Calculated properties

Cu<sub>2</sub>AuNiPt<sub>2</sub>Fe<sub>2</sub> in No. 115, periodic 2/2 multilayer / LDA / heat of formation: -0.04 eV per atom
Co<sub>2</sub>WRu in No. 25, periodic 1/1 multilayer / RPA@PBEsol (remark: doubtful: it includes the strain energy of another functional's geometry) / heat of formation: 0.07 eV per atom
Pt<sub>2</sub>Co<sub>2</sub>Ru<sub>2</sub>NbTa in No. 47, periodic 2/2 multilayer / r2SCAN / heat of formation: -0.38 eV per atom
Ta2Cu3Ni3 in P-6m2 / PBEsol / heat of formation: -0.06 eV per atom
Cu<sub>2</sub>Ni<sub>2</sub>Sr<sub>2</sub>SiGe in No. 156, periodic 1/1 multilayer / AM05 (remark: doubtful: it includes the strain energy of another functional's geometry) / heat of formation: -0.35 eV per atom
Ir<sub>2</sub>CoMo in No. 123 / MACE-MPA-0 (machine-learned potential) / heat of formation: -0.15 eV per atom
Zn<sub>2</sub>Si in No. 225 / HSE06 / heat of formation: 0.13 eV per atom
GaTeSiAs, isolated sheet / BEEF-vdW (remark: doubtful: it includes the strain energy of another functional's geometry) / heat of formation: -0.09 eV per atom